triclinic PbCd5Te3S3 (P1) by SOGGA => hole mass (harmonic mean over directions) 0.788 m_e, energy of mixing from PbCd5S6 and PbCd5Te6 in the R3 structure -8.915 meV/atom